{"compound": "NbSCl3", "space_group": "P2/c", "method": "r2SCAN+rVV10", "E_f [eV atom⁻¹]": -1.44}
{"compound": "xenotime-type EuAsO4", "method": "PBE", "E_f [eV atom⁻¹]": -2.06}